DFT results

According to revTPSS, La2Os3Ru (R-3m) has a mean atomic volume of 18.7 Å^3/atom. At the r2SCAN+U level, CrRu(BO3)2 (R-3) shows a calculated smallest direct gap of 0.85 eV. According to HSE, B4N2O3 (P1) has a calculated band gap of 6.05 eV. According to r2SCAN+D4, AuSbTe3 (R-3m) has a mean atomic volume of 28.0 Å^3/atom. According to r²SCAN, AsRh4Sc3Te3Ti (P-42m) has a crystal density of 7.42 g cm⁻³, an energy above the convex hull of competing phases of 41 meV atom⁻¹ and a cohesive energy of 5.12 eV per atom. According to HSE, Ba3N3Sc (C2/m) has a calculated band gap of 1.69 eV. According to HSE, Ga2GeSe (P-3m1) has a calculated band gap of 0.00 eV. In experiments on CdSiP2 (chalcopyrite, I-42d), the band gap is 2.2 eV (0 K). According to HSEsol, CdSiP2 (cadmium silicon phosphide) (Pca21) has a calculated band gap of 2.14 eV. According to r2SCAN+rVV10, the (10-1) surface of KSbP2S6 (P21) has a surface energy of 0.20 J/m2. At the r2SCAN's bands with HSE06's correction to the gap (with spin-orbit coupling) level, O2TlY (R-3m) (temperature: 300, carriers: electrons, doping: 19) shows a calculated Eg (with SOC) of 2.20 eV. At the r²SCAN level, H4Li4Ni (P42/n) shows a crystal density of 1.99 g cm⁻³, an energy above the convex hull of competing phases of 92 meV atom⁻¹ and a cohesive energy of 2.58 eV per atom. At the r²SCAN level, As4Si11 (P-3m1) shows a crystal density of 3.03 g cm⁻³, an energy above the convex hull of competing phases of 25 meV atom⁻¹ and a cohesive energy of 4.23 eV per atom. At the HSE level, AgAuGaAlTe4 (I-4) shows a calculated smallest direct gap of 1.19 eV. At the r²SCAN level, GaSb2Sm (C2221) shows a formation energy from the elements of -0.75 eV per atom. At the r²SCAN level, Ni2AlSi (Fm-3m) shows an elastic shear modulus of 69 GPa and a tensile modulus of 186 GPa. At the r²SCAN level, MgNi2O8V2 (Cmce) shows a calculated band gap of 2.35 eV. At the r²SCAN level, a (111) slab of Pt4S3Se (P-42m) shows a surface energy of 0.88 J/m2. According to r²SCAN, AgAuGaInSeTe3 (P1) has an elastic shear modulus of 14 GPa and a tensile modulus of 37 GPa. According to r²SCAN, a (01-12) slab of BaMgO2 (P3121) has a surface energy of 1.08 J/m2. At the r2SCAN+rVV10 level, Cd5Cs2Se8Sn (P-42m) shows an elastic shear modulus of 7 GPa and a tensile modulus of 19 GPa. At the r2SCAN+U level, Mn2O12Pb3SiV2 (I41/acd) (remark: the magnetic order is undecided) shows a site magnetic moment (max.) of 4.23 μB, a μ_0M_s of 0.44 T and an E(lowest non-FM order) − E(FM) of 0.0 meV per magnetic atom. At the r²SCAN level, K3O12Tc4 (Im-3m) (spin-orbit: if heavy) shows a 300 K resistivity of 8-nm-wide square nanowires from r2SCAN, corrected for spin-orbit interaction where applicable of 12.5 uOhm cm. At the the Boltzmann equation for a metal (on r2SCAN's electron-phonon coupling, with PBEsol's spin-orbit correction) level, AlOs4Zr3 (R-3m) (spin-orbit: if heavy) shows a phonon-limited electrical resistivity at 300 K (r2SCAN, including any spin-orbit correction) of 16.00 uOhm cm, a phonon-limited resistivity at 300 K along the most conductive direction (r2SCAN, with any spin-orbit correction) of 15.60 uOhm cm, a resistivity along the most resistive direction divided by that along the least resistive (r²SCAN, any spin-orbit correction included) of 1.04, a r2SCAN electron mean free path at 300 K, including any spin-orbit correction of 12.9 nm, a Drude transport lifetime τtr at T = 300 K of 20.6 fs and a 300 K resistivity of 8-nm-wide square nanowires from r2SCAN, corrected for spin-orbit interaction where applicable of 36.9 uOhm cm. According to r²SCAN, AlBe2Cl8Ge4LiS8 (P1) has an elastic shear modulus of 6 GPa and a tensile modulus of 17 GPa.